DFT results

*CH₃CH₂OH → *CH₃CHOH + *H on Ir(111) predosed with fluorine to 11.6 atoms nm⁻², 1.03 nm² cell; rev-vdW-DF2 (remark: this method missed its lab check on clean surfaces' barriers; any barrier to entering the layer is left out); Ea,app (from the gas-phase reactant): -1.44 eV
reaction Ru(PhEt)(chd)* → Ru(cyclo[CH2CHCHCHCHCH])(PhEt)* + H* on Ru(0001), PhEt: ethylbenzene, chd: 1,3-cyclohexadiene; RPBE//rev-vdW-DF2; Ea,app (from the gas-phase reactant): 0.90 eV
the reaction MoO2Cl2* → MoOCl2* + O* on Mo(110) precovered with 10.7 O per nm², 1.12 nm² cell; RPBE//rev-vdW-DF2 (remark: the layer has a lower arrangement that the search missed; the barrier may be far too high, as the path may not begin at the reactant's lowest pose; the layer rearranges into a higher form than its reference, and a lower one may exist); Ea,app (from the gas-phase reactant): -0.02 eV; ΔETS relative to the clean surface (gas-phase reference for both): 2.79 eV
bond scission in adsorbed SiBr₂Cl₂ yielding SiBr₂Cl* + Cl* on the Si/Ti-terminated (131) plane of the C54 polymorph of TiSi₂ (Miller indices for a < b < c); RPBE//rev-vdW-DF2 (remark: it probably has a faster way to split); Ea,app (from the gas-phase reactant): 0.23 eV